compound	functional	density [g/cm³]	mean distance to the nearest neighbour [Å]	lattice constant a [Å]	mean distance from the Ni site to its 13 nearest neighbours [Å]	measured
B20 NiSi	DFT-PBEsol	6.456	2.342	4.469	2.560	NiSi (Pnma): density 5.93 g/cm³